Computed values

Task: estimate the r2SCAN+U result for F7MnYb (space group #4).
Answer: enthalpy of formation -3.24 eV per atom